Simulation summary

According to r²SCAN+rVV10, BaMg2Sb2 in I4/mmm (temp. 300 K) has a lattice thermal conductivity of 2.3 W/(m K), an isotopically pure lattice thermal conductivity of 2.4 W/(m K), a lattice thermal conductivity in 100 nm grains of 1.8 W/(m K), a lattice thermal diffusivity of 1.8 mm²/s, an isochoric heat capacity of 1.29 MJ/(m³ K) and a heat capacity weighted anharmonic linewidth percent of frequency of 2.1.
At the r²SCAN+U level, PbFeO(BO3) in Pnma (at 300 K) shows a lattice thermal conductivity (a) of 2.1 W/(m K), a lattice thermal conductivity (b) of 4.0 W/(m K) and a lattice thermal conductivity (c) of 2.8 W/(m K).
At the r²SCAN + spin-orbit coupling level, p-type carriers in Mg3Zr2TiN6 in C2/m (remark: The undoped crystal's own electrons and holes change the coefficient by 10 μV/K or more up to 10¹⁸ per cm³ at 900 K, and the second set's often at heavier doping and lower temperature too. Those values hang on the gap, and on giving electrons and holes the same relaxation time. r2SCAN usually makes a gap too narrow. HSE06 gives these bands a gap of 1.72 eV) shows a Seebeck coefficient at 300 K (doping 1e+18 per cm³) of 537 μV/K, a Seebeck coefficient at 300 K (doping 1e+19 per cm³) of 346 μV/K, a Seebeck coefficient at 300 K (doping 1e+20 per cm³) of 189 μV/K and a Seebeck coefficient at 300 K (doping 1e+21 per cm³) of 78 μV/K.
At the r²SCAN level, Sr4SnS5 in I4 shows a powder d of 7.06 pm/V, a largest d with pump and harmonic polarised alike of 11.7 pm/V and a Miller ratio of 0.082 pm/V.
At the r²SCAN level, Cs2HgPb in Cmcm shows a mean phonon frequency (Cs) of 42 cm-1, a mean phonon frequency (Hg) of 53 cm-1 and a mean phonon frequency (Pb) of 59 cm-1.
According to r²SCAN, La3TiSb5 in P6_3/mcm has a resistivity rise at 300 K of 0.35 % per K, a resistivity at 77 K of 9.5 μΩ cm, a resistivity of 8nm wire along best of three axes at 300 K of 37 μΩ cm, a current weighted mean free path at 300 K of 8.6 nm, a Drude lifetime at 300 K of 11 fs and an electronic thermal conductivity by Wiedemann Franz at 300 K of 15 W/(m K).
According to r²SCAN, AlF3 in Im-3 has an electronic permittivity of 1.90, an ionic permittivity of 2.79, a refractive index of 1.38, a birefringence of 0.000, a reflectance below the gap of 0.025 and an electronic polarisability of 2.43 Å³ per formula unit. As measured, AlF3 (triclinic) has a refractive index of 1.38 (at 589 nm).
At the r²SCAN+rVV10 level, CaCl2-type calcium bromide shows an energy above hull of 6 meV/atom, a cohesive energy of 4.02 eV/atom and a density of 3.45 g/cm³. Measurements on it find a cohesive energy of 3.76 eV per atom (heats of formation) and a density of 3.353 g/cm³ (orthorhombic, 298 K).
According to r²SCAN, PbB2O3F2 in P31m (temp. 300 K) has a median speed (heat carriers along the worst direction) of 2.2 km/s and a median lifetime (heat carriers along the worst direction) of 50 ps.
At the r²SCAN+rVV10 level, Sr2Bi2Te5 in P-3m1 shows a rms displacement at 298 K (Sr, c) of 0.112 Å, a rms displacement at 298 K (Sr, perpendicular to c) of 0.104 Å, a rms displacement at 298 K (Bi, c) of 0.128 Å, a rms displacement at 298 K (Bi, perpendicular to c) of 0.117 Å, a rms displacement at 298 K (Te, c) of 0.111 Å and a rms displacement at 298 K (Te, perpendicular to c) of 0.105 Å.
According to r²SCAN+U+rVV10, Na2MoBr6 in R-3 has a rms displacement at 298 K (Na, c) of 0.261 Å, a rms displacement at 298 K (Na, perpendicular to c) of 0.162 Å, a rms displacement at 298 K (Mo, c) of 0.144 Å, a rms displacement at 298 K (Mo, perpendicular to c) of 0.131 Å, a rms displacement at 298 K (Br, c) of 0.166 Å and a rms displacement at 298 K (Br, perpendicular to c) of 0.162 Å.
At the r²SCAN+rVV10 level, ZnMnTe2 in R3m (remark: without LO-TO splitting) shows a highest zone-center phonon of 201 cm-1.